α-Hg2MoO4, uniaxial [001] strain of +0.8%
functional: r²SCAN+rVV10
effective mass of electrons: 0.59 m0

InGaAl2N4 (P3m1), under biaxial strain of -1% in the (11-20) plane
functional: DFT-PBEsol
effective mass of electrons: 0.23 m0

CsKTeCl6 (F-43m), +4.5% biaxial strain in the (111) plane
functional: r²SCAN+D3(BJ)
remark: doubtful
effective mass of electrons: 0.77 m0

Al2BP3 (P3m1), on the lattice of Ga2BP3
functional: SCAN
effective mass of electrons: 0.35 m0

BiSbSe3 (Cm)
functional: r²SCAN+D3(BJ)
effective mass of electrons: 0.15 m0

CdSeO4 (F-43m), P = 1.5 GPa
functional: DFT (r2SCAN)
effective mass of electrons: 0.38 m0

Ba2ZrSi2O8 (P4bm), +1.5% biaxial strain in the (001) plane
functional: DFT-PBE
effective mass of electrons: 0.50 m0

BaZnNF (P4/nmm)
functional: LAK
effective mass of electrons: 0.33 m0

CdSn3O4 (P4mm)
functional: DFT (LDA)
effective mass of electrons: 0.93 m0

Tl3AsSe2S (Cm), uniaxial [001] strain of +0.8%
functional: DFT-PBEsol
effective mass of electrons: 0.34 m0

W4Se5Te3 (P3m1), -1.5% uniaxial strain along [1-100], other dimensions held
functional: r²SCAN+rVV10
remark: doubtful
effective mass of electrons: 0.42 m0

ScTaO4 (P-4m2), P = 7.5 GPa
functional: DFT (LDA)
effective mass of electrons: 0.60 m0

Ga6Al2P7As (P3m1), +2.25% biaxial (0001) strain at constant perpendicular cell length
functional: DFT (r2SCAN)
effective mass of electrons: 0.19 m0

alpha-Rh2O3, +1.6% biaxial (0001) strain at constant perpendicular cell length
functional: DFT-PBE
effective mass of electrons: 2.30 m0

CdBr2, 2D form, with the lattice vectors of CdCl2
functional: DFT (r2SCAN)
effective mass of electrons: 0.39 m0

2H-WSe2 (P63/mmc), +1.5% biaxial strain in the (0001) plane, other dimensions held
functional: DFT (r2SCAN)
effective mass of electrons: 0.54 m0

CdI2-type MgI2 (P-3m1), +1.2% biaxial strain in the (0001) plane
functional: vdW-DF2
effective mass of electrons: 0.26 m0

luzonite AlGa3As4 (P-43m)
functional: DFT (r2SCAN)
effective mass of electrons: 0.08 m0

TaSb2VO10 (Amm2), +1.5% biaxial strain in the (010) plane
functional: DFT-PBEsol
remark: doubtful: the differences between the cells may be largely numerical noise or rounding
effective mass of electrons: 0.46 m0

Al8P5As3 (Pm)
functional: DFT (LDA)
remark: doubtful
effective mass of electrons: 0.32 m0

Pb6SSe2Te3 (C2), +1.6% biaxial strain in the (100) plane
functional: DFT-PBE
effective mass of electrons: 0.17 m0

Sc2AlBN4 (Pm), on the lattice of Ga2AlBN4
functional: DFT-PBEsol
effective mass of electrons: 1.03 m0

Sn4SSe2Te (Pm)
functional: rev-vdW-DF2
effective mass of electrons: 0.25 m0

LiScZr2O6 (C2/m)
functional: DFT-PBEsol
remark: doubtful
effective mass of electrons: 2.63 m0

GeSn3Si2N8 (C2), under biaxial strain of -0.75% in the (001) plane
functional: DFT-PBEsol
effective mass of electrons: 0.22 m0

cubic Ba2BiSbO6, under biaxial strain of +2.4% in the (001) plane
functional: DFT-PBE
effective mass of electrons: 0.31 m0

LaLuTa2O8 (P2), with the lattice vectors of YLuTa2O8
functional: mBJ
effective mass of electrons: 2.76 m0

brizziite (NaSbO3)
functional: GLLB-SC
effective mass of electrons: 0.51 m0

Li2SrGeS4 (I-42m), under biaxial strain of -1.6% in the (001) plane
functional: PBE+D3
effective mass of electrons: 0.43 m0

NaLiB2H8 (Amm2)
functional: DFT-PBE
effective mass of electrons: 0.93 m0

In2GaAlP4 (P-4m2), +1% biaxial (001) strain at constant perpendicular cell length
functional: DFT (LDA)
effective mass of electrons: 0.10 m0

BiAlSe3 (R3c)
functional: DFT-PBEsol
effective mass of electrons: 0.97 m0